Compound	System	Theory	Remark	Result
Pca2₁ ZrO2 with 6.25% Ce on the cation sites	(111) film, equibiaxial strain -3%, one SQS realization, cell contents Zr30Ce2O64	r2SCAN+rVV10	-	average volume per cation 33.27 Å^3; mean polar displacement of the anions from their fluorite sites 0.287 Å; mean in-plane stress (tensile positive) -12.4 GPa
monoclinic (P21/c) ZrO2 with Ba on 6.25% of the cation sites and compensating vacancies on 3.12% of the O sites	clamped to the polar phase's (111) plane at -2% biaxial strain, in its own lowest orientation, one quasi-random Zr30Ba2O62 cell	r2SCAN+rVV10	-	average volume per cation 35.13 Å^3; mean in-plane stress (tensile positive) -2.5 GPa
antipolar orthorhombic (Pbca) ZrO2 doped with 6.25 cat.% Lu, charge-compensated by oxygen vacancies on 1.56% of the O sites	zero external stress, random alloy modelled by one Zr30Lu2O63 SQS	r2SCAN+rVV10	-	average volume per cation 33.90 Å^3
tetragonal (P42/nmc) HfO2 with Sc on 6.25% of the cation sites and compensating vacancies on 1.56% of the O sites	clamped to the polar phase's (001) plane at -2% biaxial strain, in its own lowest orientation, one quasi-random Hf30Sc2O63 cell	r2SCAN+rVV10	-	average volume per cation 32.01 Å^3; mean in-plane stress (tensile positive) -8.4 GPa
polar orthorhombic HfO2 (space group 29) with cation-site In at 18.8% and compensating O vacancies on 4.69% of the O sublattice	zero external stress, random alloy modelled by one Hf26In6O61 SQS	r2SCAN+rVV10	-	average volume per cation 33.46 Å^3; mean polar displacement of the anions from their fluorite sites 0.215 Å
Hf0.5Zr0.5O2 + 6.25 at.% Ti (cation basis), orthorhombic Pbca, antipolar	coherent with the (111) plane of the polar phase at 0% biaxial strain, in its own most stable orientation, one SQS supercell (Hf15Zr15Ti2O64)	r2SCAN+rVV10	-	average volume per cation 33.05 Å^3; mean in-plane stress (tensile positive) 1.4 GPa
polar orthorhombic ZrO2 (space group 29) with cation-site Sr at 3.12% and compensating O vacancies on 1.56% of the O sublattice	(111) epitaxial film, biaxial strain of 0%, alloy modelled by one Zr31SrO63 SQS, spatially uniform switching where the spacer layers turn polar and the polar layers turn into spacers	r2SCAN+rVV10	-	saddle-point volume per cation site 34.20 Å^3; calculated band-gap energy (at the transition state) 4.2 eV
AlN in the flat-layer P6_3/mmc-type hexagonal structure (planarity imposed), 4.17% of cation sites occupied by B	ε_xx = ε_yy = +1% referred to the wurtzite phase's (0001) plane, one SQS realization, Al46B2N48	r2SCAN+rVV10	-	average volume per cation 18.55 Å^3; c/a axial ratio 1.420; mean in-plane stress (tensile positive) -23.6 GPa
wurtzite GaN with 16.7% Yb on the cation sublattice	fully relaxed, one Ga40Yb8N48 SQS, uniform switching through the layered hexagonal (P6_3/mmc) structure	r2SCAN+rVV10	4f levels left out	saddle-point volume per cation site 23.64 Å^3; transition-state c/a ratio 1.378; calculated band-gap energy (at the transition state) 1.6 eV
Al0.67Sc0.33N in the flat-layer P6_3/mmc-type hexagonal structure (planarity imposed), 2.08% of cation sites occupied by Y	zero external stress, random alloy modelled by one Al31Sc16YN48 SQS	r2SCAN+rVV10	-	average volume per cation 22.09 Å^3; c/a axial ratio 1.247
wurtzite GaN with 16.7% La on the cation sublattice	(0001) film, ε_xx = ε_yy = +2%, single SQS cell (Ga40La8N48), lowest unconstrained switching pathway found, 48 f.u. switched	r2SCAN+rVV10	-	saddle-point volume per cation site 26.55 Å^3; transition-state c/a ratio 1.589; calculated band-gap energy (at the transition state) 1.5 eV
Pca2₁ ZrO2 with 12.5% Ce on the cation sites	(001) film, equibiaxial strain 0%, one SQS realization, cell contents Zr28Ce4O64	r2SCAN+rVV10	-	average volume per cation 34.87 Å^3; mean polar displacement of the anions from their fluorite sites 0.263 Å; mean in-plane stress (tensile positive) 0.0 GPa
polar orthorhombic (Pca21) ZrO2 with Sc on 12.5% of the cation sites and Ta on 12.5% of the cation sites	stress-free, one quasi-random Zr24Sc4Ta4O64 cell	r2SCAN+rVV10	-	average volume per cation 33.32 Å^3; mean polar displacement of the anions from their fluorite sites 0.286 Å
t-Hf0.5Zr0.5O2:Y (P42/nmc) with 12.5% Y on the cation sublattice and 3.12% charge-compensating V_O on the O sublattice	zero external stress, random alloy modelled by one Hf14Zr14Y4O62 SQS	r2SCAN+rVV10	-	average volume per cation 33.60 Å^3
t-Hf0.5Zr0.5O2:Ca (P42/nmc) with 3.12% Ca on the cation sublattice and 1.56% charge-compensating V_O on the O sublattice	coherent with the (001) plane of the polar phase at -1% biaxial strain, in its own most stable orientation, one SQS supercell (Zr16Hf15CaO63)	r2SCAN+rVV10	-	average volume per cation 33.07 Å^3; mean in-plane stress (tensile positive) -3.1 GPa
Al0.67Sc0.33N constrained to the flat-layered hexagonal structure and containing 12.5% Be on a cation basis plus compensating V_N on 4.17% of the N sublattice	zero external stress, random alloy modelled by one Al26Sc16Be6N46 SQS	r2SCAN+rVV10	-	average volume per cation 21.61 Å^3; c/a axial ratio 1.264
t-ZrO2:Mg (P42/nmc) with 3.12% Mg on the cation sublattice and 1.56% charge-compensating V_O on the O sublattice	coherent with the (111) plane of the polar phase at +3% biaxial strain, in its own most stable orientation, one SQS supercell (Zr31MgO63)	r2SCAN+rVV10	the tetragonal cell is distorted, and is tetragonal only on average	average volume per cation 34.48 Å^3; mean in-plane stress (tensile positive) 4.0 GPa
layered hexagonal (held flat) AlN with Zn on 8.33% of the cation sites and O on 8.33% of the anion sites	stress-free, one quasi-random Al44Zn4N44O4 cell	r2SCAN+rVV10	-	average volume per cation 19.66 Å^3; c/a axial ratio 1.267
wurtzite Al0.75Sc0.25N with Y on 8.33% of the cation sites	(0001) film at -3% biaxial strain, one quasi-random Al32Sc12Y4N48 cell	r2SCAN+rVV10	-	average volume per cation 22.82 Å^3; c/a axial ratio 1.631; average internal parameter u 0.3809; mean in-plane stress (tensile positive) -9.9 GPa
polar orthorhombic HfO2 (space group 29) with cation-site Sr at 3.12% and compensating O vacancies on 1.56% of the O sublattice	(111) layer under equibiaxial strain of -2%, one Hf31SrO63 special quasi-random cell, domain-wall-free polarization reversal through the tetragonal phase	r2SCAN+rVV10	the tetragonal structure is distorted	saddle-point volume per cation site 33.34 Å^3; calculated band-gap energy (at the transition state) 4.5 eV
ferroelectric orthorhombic phase of ZrO2 with 12.5% Ge on cation sites, the dopants in a cluster of adjacent sites	unstressed, Zr28Ge4O64 simulation cell, uniform polarization switching through a tetragonal intermediate structure	r2SCAN+rVV10	-	saddle-point volume per cation site 33.51 Å^3; calculated band-gap energy (at the transition state) 4.1 eV
polar orthorhombic ZrO2 (space group 29) with cation-site Gd at 6.25% and compensating O vacancies on 1.56% of the O sublattice	stress-free, one Zr30Gd2O63 SQS, homogeneous ferroelectric reversal along the tetragonal-mediated path	r2SCAN+rVV10	4f levels left out	saddle-point volume per cation site 34.41 Å^3; calculated band-gap energy (at the transition state) 4.2 eV
AlN with the flat-layer hexagonal structure, held unbuckled	epitaxially strained to the (0001) plane of the wurtzite phase at +3% biaxial strain	r2SCAN+rVV10	-	average volume per cation 18.80 Å^3; c/a axial ratio 1.329; mean in-plane stress (tensile positive) -15.0 GPa
antipolar orthorhombic (Pbca) ZrO2 doped with 3.12 cat.% Ca, charge-compensated by oxygen vacancies on 1.56% of the O sites	coherent with the (111) plane of the polar phase at +3% biaxial strain, in its own most stable orientation, one SQS supercell (Zr31CaO63)	r2SCAN+rVV10	-	average volume per cation 35.15 Å^3; mean in-plane stress (tensile positive) 9.9 GPa
polar orthorhombic (Pca21) Hf0.5Zr0.5O2 with Ga on 6.25% of the cation sites and F on 3.12% of the anion sites	stress-free, one quasi-random Hf15Zr15Ga2O62F2 cell, uniform polarization reversal with the polar and spacer layers swapping roles	r2SCAN+rVV10	another path to the same state is lower	saddle-point volume per cation site 35.25 Å^3; calculated band-gap energy (at the transition state) 5.0 eV
polar orthorhombic ZrO2 (space group 29) with cation-site Y at 6.25% and compensating O vacancies on 1.56% of the O sublattice	(001) film, ε_xx = ε_yy = +1%, single SQS cell (Zr30Y2O63), lowest unconstrained switching pathway found, 32 f.u. switched	r2SCAN+rVV10	-	saddle-point volume per cation site 34.93 Å^3; calculated band-gap energy (at the transition state) 4.0 eV
polar Pca2₁ phase of ZrO2 with 6.25 cat.% Gd and 6.25 cat.% Ta	zero external stress, random alloy modelled by one Zr28Gd2Ta2O64 SQS	r2SCAN+rVV10	-	average volume per cation 34.13 Å^3; mean polar displacement of the anions from their fluorite sites 0.287 Å
polar Pca2₁ phase of ZrO2 with 6.25 cat.% Ga and 6.25 cat.% Ta	zero external stress, one special quasi-random Zr28Ga2Ta2O64 cell, domain-wall-free switching with interchange of the spacer and polar layers	r2SCAN+rVV10	the band's highest image may be no saddle; another path to the same state is lower	saddle-point volume per cation site 36.05 Å^3; calculated band-gap energy (at the transition state) 4.6 eV
wurtzite ZnO with a Mg cation site fraction of 25% and every dopant column along c fully occupied	fully relaxed Zn36Mg12O48 supercell	r2SCAN+rVV10	-	average volume per cation 23.43 Å^3; c/a axial ratio 1.598; average internal parameter u 0.3821
polar orthorhombic Hf0.75Zr0.25O2 (space group 29) with cation-site Al at 12.5% and compensating O vacancies on 3.12% of the O sublattice	zero external stress, random alloy modelled by one Hf21Zr7Al4O62 SQS	r2SCAN+rVV10	-	average volume per cation 33.00 Å^3; mean polar displacement of the anions from their fluorite sites 0.195 Å
wurtzite AlN with 16.7% Yb on the cation sublattice	fully relaxed, one Al40Yb8N48 SQS, uniform switching through the layered hexagonal (P6_3/mmc) structure	r2SCAN+rVV10	4f levels left out	saddle-point volume per cation site 21.50 Å^3; transition-state c/a ratio 1.278; calculated band-gap energy (at the transition state) 2.8 eV
polar Pca2₁ phase of Hf0.5Zr0.5O2 with 12.5 cat.% In and 12.5 cat.% Nb	stress-free, one Hf12Zr12In4Nb4O64 SQS, homogeneous ferroelectric reversal along the tetragonal-mediated path	r2SCAN+rVV10	-	saddle-point volume per cation site 33.70 Å^3; calculated band-gap energy (at the transition state) 3.6 eV